Calculated properties

formula & system & theory & remark & result \\
\hline
the reaction Ru(cymene)(tmm)* + O* → Ru(cymene)* + CH2C(CH2)CH2O* on Ru(0001) precovered with 5.0 O per nm² & 1.59 nm² cell, cymene: p-cymene, tmm: trimethylenemethane & rev-vdW-DF2 & this method missed its lab check on clean surfaces' barriers; a lower minimum lies just before the saddle; DFT didn't follow the whole path & energy barrier measured from the isolated adsorbed reactants 0.12 eV \\
surface step TiCl$_4$* + SiI$_3$* → TiCl$_3$* + SiClI$_3$* at the (131) surface of C54-phase TiSi$_2$ with mixed Si/Ti termination (axes a < b < c) & - & rev-vdW-DF2 & this method missed its lab check; the saddle has no imaginary mode on a rigid slab; close to its periodic image, so may depend on the cell's size; a much lower path may exist; a reactant or product has no intact minimum; further bonds break past the saddle & energy barrier measured from the isolated adsorbed reactants 1.56 eV \\
conversion of adsorbed HfF$_4$ and adsorbed hydrogen into adsorbed HfF$_3$ and adsorbed HF on Hf/N-terminated HfN(100) & - & r²SCAN+rVV10//rev-vdW-DF2 & the same calculation in rev-vdW-DF2 missed its lab check; a lower path, on which other bonds change too, may exist; freeing the products takes more than this barrier; a lower minimum lies just before the saddle; only an estimate, as no saddle converged; a reactant or product has no intact minimum & energy barrier measured from the isolated adsorbed reactants 3.04 eV \\
reaction (CH$_3$)$_3$CNH$_2$* + O* → CH$_3$C(CH$_2$)(CH$_3$)NH$_2$* + OH* on Mo(110) precovered with 10.7 O per nm² & 1.12 nm² cell & RPBE//rev-vdW-DF2 & the layer has a lower arrangement that the search missed; the layer rearranges into a higher form than its reference, and a lower one may exist & energy barrier measured from the isolated adsorbed reactants 1.85 eV; transition-state destabilisation relative to the clean surface, both energies referenced to the gas (positive = less stable) 0.73 eV \\
the reaction Rh(EtCp)(cod)* + O* → Rh(cyclo[CCH2CH2CHCHCH2CH2CH])(EtCp)* + OH* on Rh(211) precovered with 7.9 O per nm² & 1.78 nm² cell, cod: 1,5-cyclooctadiene & optB88-vdW//rev-vdW-DF2 & the same calculation in rev-vdW-DF2 missed its lab check on clean surfaces' barriers; the layer rearranges into a higher form than its reference, and a lower one may exist; the barrier may be too high, as the path starts above the reactants' lowest state; the surface itself rearranges & energy barrier measured from the isolated adsorbed reactants 1.73 eV \\
CHCHCC(O)CH2CH2CC* + O* → CCHCC(O)CH2CH2CC* + OH* on Ir(100) & - & optB88-vdW//rev-vdW-DF2 & the same calculation in rev-vdW-DF2 missed its lab check & energy barrier measured from the isolated adsorbed reactants 1.02 eV \\
reaction NiH(tmeda)Cl* + H* → Ni(tmeda)Cl* + H2* on Al-terminated Ni2Al3(10-11) & tmeda: tetramethylethylenediamine & RPBE//rev-vdW-DF2 & - & energy barrier measured from the isolated adsorbed reactants 1.47 eV \\
elementary step Zr(CH$_3$)Br$_3$(ads) + H(ads) → ZrBr$_3$(ads) + CH$_4$(ads) on D023-ZrAl$_3$(110) (Al termination) & - & RPBE//rev-vdW-DF2 & - & energy barrier measured from the isolated adsorbed reactants 0.83 eV \\